Task: estimate the rev-vdW-DF2 result for the band of the antisymmetric C-H stretch of CH3 bonded to N (mixed with the symmetric C-H stretch of CH3 bonded to C; 2 modes per cell) at the reacting site before the step O-Hf(NEtMe)(OH)2* + H2O → O-Hf(OH)3* + HNEtMe (earlier: Hf(NEtMe)4 binds at O-H and loses NEtMe as HNEtMe, then H2O replaces the grafted group's NEtMe with OH, releasing HNEtMe (twice)) on OH-terminated α-cristobalite SiO2(101) with 4.9 single Si-OH groups per nm² (A_cell = 1.6 nm²) (remark: such values missed their lab check in r2SCAN+rVV10).
Answer: intensity-weighted ⟨ν̃_harm⟩ 2951 1/cm

Task: estimate the HSE06 at r²SCAN's lattice result for Si incorporated on the Hf sublattice next to Mg incorporated on the Hf sublattice in HfZrO4 (HZO) (space group Pc) (polar orthorhombic phase, Hf and Zr in alternate (001) planes, charge -2, C1 symmetry, local vibrational mode: the highest of 3, mainly a stretch of O-Si) (remark: its lab check passed, but had no case like this).
Answer: mode frequency (harmonic) 1006 1/cm

Task: estimate the r²SCAN+rVV10 result for the band of the torsion of CH3 bonded to Si (one mode per cell) at the reacting site after the step SiMe3(NMe2) → SiMe3* + NMe2* on clean GaN(10-10) slab (A_cell = 1.0 nm²) (remark: the product may have lower forms).
Answer: harmonic normal-mode frequency 329 1/cm and harmonic wavenumber after deuteration (H → D) 238 1/cm

Q: What does PBEsol give for the band of the antisymmetric Ru-N stretch of NH bonded to three Ru (2 modes per cell) at the reacting site after the step NH2* → NH* + H* (earlier: NH2 is adsorbed alone) on Ru(0001) (clean) (A_cell = 1.0 nm²) (remark: such values missed their lab check in r2SCAN+rVV10; the product may have lower forms)?
A: The intensity-weighted ⟨ν̃_harm⟩ is 468 1/cm.